The initial uptake of MoO2Cl2 with no inhibitor on Mo(110) (clean) vs. a-HfO$_{2}$ (6.7 F per nm²) (precursor at 10 Pa) was studied in transition-state theory on r2SCAN+rVV10 (no better than guessing on published processes) (remark: this method missed its lab check on sticking probabilities; first steps on ideal surfaces, not a film's selectivity; one patch of a glass that a learned potential made; the limits are for a further step that takes 1 s or no time; the slab has a lower form; this approach missed its lab check on selectivity; uptake on Mo(110) may be too high), where its lower limit of the decimal logarithm of the uptake rate on Mo(110) relative to that on fluorine-treated HfO$_{2}$ at 400 °C equals 0.0, its lower limit of the decimal logarithm of the uptake rate on Mo(110) relative to that on fluorine-treated HfO$_{2}$ at 550 °C equals 0.3, its upper estimate of the decadic logarithm of the uptake-rate ratio of Mo(110) to fluorinated HfO$_{2}$ at 400 °C equals 3.5 and its upper estimate of the decadic logarithm of the uptake-rate ratio of Mo(110) to fluorinated HfO$_{2}$ at 550 °C equals 6.0.